Computed values

At the GGA-PBEsol level, F_N in Hf2Nb2C2PN (I4/mmm) (1 of 4 replaced) shows a lattice constant a of 4.723 Å, a lattice parameter c of 9.249 Å, an average bond length at the dopant site (6 nearest neighbors) of 2.502 Å and a ΔV_atom/V_atom of 1.520 %. According to PET-MAD-S 1.6 (machine-learned potential), LaTiSi2 (Pmn21) (remark: without LO-TO splitting) has an ω_max(Γ) of 341 cm^-1. According to PET-OMat-S (machine-learned potential), CoAuAl3 (P3m1) has a stiffness matrix element C44 of 72.41 GPa. According to rev-vdW-DF2, W2TeSSe2 (Pm) has an E_form of -0.50 eV/atom. According to HSE06@PBE, a sheet of SnCdSSe (R3m) (2 layers) has a computed minimum direct energy gap of 1.419 eV. At the GGA-PBEsol level, Co2NiCu (I4/mmm) shows a lattice constant a of 3.442 Å, a lattice parameter c of 7.235 Å, a volumetric mass density of 9.304 g/cm^3, a mean nearest-neighbour distance of 2.434 Å and a smallest interatomic separation of 2.434 Å. According to LDA, Cd2NF (R-3m) has an E_form of -0.77 eV/atom. At the GGA-PBEsol level, neutral V_O in InLiO (P4/mmm) (24-site supercell) shows a mean radial shift ⟨Δr⟩ of the defect's first neighbours (negative if inward) of 0.162 Å and a largest displacement magnitude among host-lattice atoms of 0.199 Å.